{"formula": "lithium gallium zirconium chloride LiGaZrCl6", "sg": "P-31c, No. 163", "xc": "r2SCAN+rVV10", "size of the Ga NMR quadrupolar coupling CQ [MHz]": 1.10, "Ga NQR frequency ν_NQR (highest line) [MHz]": 0.549, "Zr-site Vzz [×10²¹ V/m²]": -0.125, "asymmetry parameter of the electric field gradient at Zr": 0.00, "size of the Zr NMR quadrupolar coupling CQ [MHz]": 0.531, "Zr NQR frequency ν_NQR (highest line) [MHz]": 0.159}
{"formula": "Sc-Ni compound ScNi3", "sg": "Pm-3m, No. 221", "xc": "r2SCAN + SOC", "spin magnetization [T]": 0.15}
{"formula": "strontium nickel platinum germanide Sr2Ni3PtGe4", "sg": "P-4m2, No. 115", "xc": "r²SCAN", "absorption cross section per particle volume (C_abs/V) for a small sphere immersed in water, 400 to 700 nm [μm²/μm³]": 29, "absorption cross section per particle volume (C_abs/V) for a small sphere immersed in water, 700 to 1350 nm [μm²/μm³]": 5.5}
{"formula": "C18H8Mn2O6", "sg": "P21/c, No. 14", "xc": "r2SCAN+rVV10", "magnetization M [μB/atom]": 0.00}